Task: estimate the DFT-r2SCAN result for the (211) surface of SrCaNi2H6 (space group Fm-3m) (no spin).
Answer: WF 2.8 eV

Task: estimate the DFT-r2SCAN result for a NiB<sub>12</sub>(02-21) slab (space group R-3m, No. 166) (treated as non-magnetic).
Answer: WF 4.5 eV

Task: estimate the DFT-r2SCAN result for a FeMn<sub>2</sub>N<sub>3</sub>(110) slab (space group I4/mmm, No. 139).
Answer: WF 3.8 eV

Task: estimate the DFT-r2SCAN result for a CuAgF<sub>5</sub>(10-1) slab (space group C2/c, No. 15).
Answer: WF 8.3 eV

Task: estimate the DFT-r2SCAN result for a Pt<sub>6</sub>YLu(110) slab (space group Fm-3m, No. 225).
Answer: WF 4.3 eV

Task: estimate the DFT-r2SCAN result for the (100) surface of TiV2Cu (space group P4/nmm).
Answer: WF 3.8 eV

Q: What does DFT-PBEsol give for a Nb<sub>4</sub>BAs<sub>3</sub>(10-10) slab (space group P6<sub>3</sub>/mmc, No. 194)?
A: The WF is 4.5 eV.

Q: What does DFT-r2SCAN give for a GaIn<sub>8</sub>Ag<sub>3</sub>(112) slab (space group P422, No. 89)?
A: The WF is 4.0 eV.

Q: What does DFT-r2SCAN give for the (110) surface of Ru2VSi (space group P4/mmm)?
A: The WF is 4.6 eV.

Task: estimate the DFT-r2SCAN result for an InZn<sub>2</sub>Ti(110) slab (space group P4/mmm, No. 123).
Answer: WF 4.2 eV

Q: What does DFT-r2SCAN give for an YCa<sub>3</sub>O<sub>4</sub>(001) slab (space group C2/m, No. 12)?
A: The WF is 3.1 eV.

Q: What does DFT-r2SCAN give for the (101) surface of Tm3S4 (space group C2/m)?
A: The WF is 2.9 eV.

Task: estimate the DFT-r2SCAN result for the (100) surface of Ti5SiSb2 (space group I4/mcm).
Answer: WF 4.2 eV

Q: What does DFT-r2SCAN give for the (311) surface of Ta2NbB2 (space group Cmmm)?
A: The WF is 4.0 eV.

Task: estimate the DFT-r2SCAN result for the (211) surface of ScWB4 (space group P2/m).
Answer: WF 4.5 eV

Task: estimate the DFT-r2SCAN result for a Ti<sub>3</sub>Ge(010) slab (space group Cmcm, No. 63).
Answer: WF 4.3 eV